Calculated properties

CoPdNi5 (space group R3m, #160), (11-20) surface, 5.0 Å thick film
functional: r²SCAN
magnetic moment per atom: 0.90 μB per atom